Simulation summary

compound	space group	theory	volume [Å³/atom]
ordered Cd0.5Hg0.5Te	P3m1	PET-MAD-S 1.6 (machine-learned potential)	35.4